DFT (r2SCAN) run on IGZO [Imma, orthorhombic], neutral vacant O site (next to 2 Ga, 1 In and 1 Zn), 28-atom supercell finished: mean outward relaxation of the nearest neighbours around the defect = -0.073 angstrom, maximum host-atom displacement = 0.730 angstrom
vdW-DF-C09 run on (112̄0)-oriented InAlSbAs surface [P3m1, trigonal], d_slab = 10.9 Å finished: IP = 4.95 eV
DFT (PBEsol) run on Si₂CO₆ [C2, monoclinic], B-on-C substitution, dopant: B, 16.7% finished: total spin moment per cell = 1 μB, largest atomic spin magnetic moment = 0.143 μB
DFT (PBEsol) run on Mg4In8SbAs3 [Cm] finished: enthalpy of formation = -0.12 eV per atom
SevenNet-0+D3(BJ) (machine-learned potential) run on AuAlSe2 [Pmn21], sheet, 1 layer finished: enthalpy of formation = -0.35 eV per atom
DFT (r2SCAN) run on (001)-oriented CaAg surface [Cmcm, orthorhombic], d_slab = 4.6 Å finished: average nearest-neighbor distance ⟨d_NN⟩ = 2.915 angstrom, slab thickness between the outermost nuclei = 2.291 angstrom, minimum interatomic distance = 2.779 angstrom
DFT (PBEsol) run on Cu3Au-type La₃In, neutral vacant La site, 32-atom supercell finished: density of states within about 0.4 eV of the Fermi energy = 1.248 states/eV per atom
DFT (LDA) run on BaScO₂F [P4/mmm, tetragonal] finished: shear modulus (VRH average) = 83.97 GPa, Hill-averaged Young's modulus = 210.3 GPa, C11 = 281.4 GPa, C12 = 92.05 GPa, C13 = 62.49 GPa, C33 = 278.6 GPa